Calculated properties

[HSE06 ΔSCF on r2SCAN+rVV10 geometries] hydroxylated (001) surface of anatase TiO2 with 4.7 terminal OH groups per nm², surface O atom (bonded to 2 Ti, and to O of the adsorbate; 2.0 Å below the adsorbate-free surface's top heavy atom) beside adsorbed atomic O, coverage 0.78 per nm² (remark: the real surface's full reconstruction is left out; a bond of the surface opens; less sure, as electrons probably drifted into a level that the hole pulls down): O 1s binding energy (referenced to the vacuum level of the adsorbate-free surface, calibrated to one measured line) = 537.95 eV, E_B(O 1s) − E_B(substrate O 1s) = 2.20 eV
[PBEsol ΔSCF on r2SCAN+rVV10 geometries] hydroxylated (0001) slab of hexagonal La2O3 (OH coverage: 10.0 nm⁻²), O atom (in C8H20N2OTa; bonded to H and Ta; accepting an H bond from O) of the adsorbed product of the step O-Ta(NtBu)(NEt2)2* + H2O → O-Ta(NtBu)(NEt2)(OH)* + HNEt2 (earlier: Ta(NtBu)(NEt2)3 binds at O-H and loses NEt2 as HNEt2), coverage 0.83 per nm² (remark: its lab check passed, but had no case like this; one of several forms of this termination; the surface is metastable, as it has a lower form; the product may have lower forms; a little less sure, as it converged slowly): O 1s binding energy (referenced to the vacuum level of the adsorbate-free surface, calibrated to one measured line) = 535.35 eV
[r2SCAN ΔSCF on r2SCAN+rVV10 geometries] hydroxylated monoclinic HfO2(001), with 7.6 bridging OH per nm², surface O atom (bonded to 2 Hf, and to Hf of the adsorbate; accepting an H bond from O; 0.2 Å below the adsorbate-free surface's top heavy atom) beside intact adsorbed HfCp(NMe2)3, coverage 0.95 per nm² (remark: its lab check passed, but had no case like this; partly dissociated, with a bond stretched by over 18%; at best metastable, as a reacted form is lower): O 1s binding energy (referenced to the vacuum level of the adsorbate-free surface, calibrated to one measured line) = 535.21 eV, E_B(O 1s) − E_B(substrate O 1s) = -0.09 eV, initial-state contribution to the substrate-referenced oxygen 1s binding-energy shift = -0.07 eV, core-hole screening contribution to the O 1s BE shift relative to the substrate signal = -0.02 eV
[PBEsol ΔSCF on r2SCAN+rVV10 geometries] clean (110) surface of tungsten, O atom (in C8H10O2Ru; bonded to C, and to W of the surface) of the adsorbed product of the step Ru(dmbd)(CO)3 → Ru(dmbd)(CO)2* + CO* (dmbd = 2,3-dimethylbutadiene), coverage 0.88 per nm² (remark: its lab check passed, but had no case like this; the product may have lower forms): O 1s binding energy (referenced to the Fermi level, calibrated to one measured line) = 530.86 eV
[PBEsol ΔSCF on r2SCAN geometries] m-phase HfO2(010) film between TiN(001) contacts with 7.5 added oxygen atoms per square nanometer, added O atom (bonded to 4 Ti at 1.98 to 2.27 Å; 0.3 Å into the electrode from the electrode's outer plane) at interstitial O (0.3 Å into the electrode from the electrode's outer plane) in a stack (remark: atoms' shifts narrowly missed their lab check; one small model of the interface; includes a wider rearrangement of the stack; atoms move off their sites): O 1s BE (vs. E_F, calibrated to one measured line) = 530.46 eV
[r2SCAN ΔSCF on r2SCAN+rVV10 geometries] fluorinated wurtzite ZnO(10-10) slab, 11.9 F per nm², surface O atom (bonded to Mo of the adsorbate; 1.0 Å above the adsorbate-free surface's top heavy atom) beside reacted MoF6 (split into F5MoO (with O from the slab, on Zn) and F (on Zn)), coverage 0.75 per nm² (remark: its lab check passed, but had no case like this; the surface is metastable, as it has a lower form; other products may be lower; less sure, as electrons probably drifted into a level that the hole pulls down): O 1s binding energy (referenced to the vacuum level of the adsorbate-free surface, calibrated to one measured line) = 538.53 eV, E_B(O 1s) − E_B(substrate O 1s) = 1.36 eV, core-hole screening contribution to the O 1s BE shift relative to the substrate signal = 0.25 eV
[r2SCAN ΔSCF on r2SCAN+rVV10 geometries] bare β-Ga2O3 (010) surface, surface O atom (bonded to 4 Ga; 1.6 Å below the adsorbate-free surface's top heavy atom) beside intact adsorbed MoF6, coverage 0.73 per nm² (remark: its lab check passed, but had no case like this; the surface is metastable, as it has a lower form; partly dissociated, with a bond stretched by over 18%; at best metastable, as a reacted form is lower; a bond of the surface opens): O 1s binding energy (referenced to the vacuum level of the adsorbate-free surface, calibrated to one measured line) = 536.76 eV, E_B(O 1s) − E_B(substrate O 1s) = 0.42 eV, initial-state contribution to the substrate-referenced oxygen 1s binding-energy shift = 0.66 eV, core-hole screening contribution to the O 1s BE shift relative to the substrate signal = -0.24 eV
[PBEsol ΔSCF on r2SCAN+rVV10 geometries] bare monoclinic-phase ZrO2 (-111) substrate, surface O atom (bonded to 2 Zr, and to Si of the adsorbate; 0.1 Å above the adsorbate-free surface's top heavy atom) beside reacted SiMeCl3 (split into CH3Cl2Si (on O and Zr) and Cl (on Zr)), coverage 0.75 per nm² (remark: its lab check passed, but had no case like this; other products may be lower): O 1s binding energy (referenced to the vacuum level of the adsorbate-free surface, calibrated to one measured line) = 536.64 eV, E_B(O 1s) − E_B(substrate O 1s) = 1.30 eV